crystal, space group, functional, result
InZrSc4, "Pmmm, #47", r2SCAN, plasma frequency 2.69 eV; rms Fermi velocity 2.56 ×10⁵ m/s; resistivity times mean free path 19.9 ×10⁻¹⁶ Ω m²; lowest plasma frequency 2.00 eV; highest plasma frequency 3.66 eV; resistivity times mean free path along best axis 12.2 ×10⁻¹⁶ Ω m²
YbKAsS4, "P21/m, #11", r2SCAN+rVV10, "sizes of spin moments (with spin-orbit coupling, Yb) 0.15 μB"
La3YMg2, P2/m, r2SCAN, computed band gap 0.00 eV
Ni5CuAl6, Cmmm, r2SCAN, mean Bader charge (Ni) -1.91 e; mean Bader charge (Cu) -1.43 e; mean Bader charge (Al) 1.83 e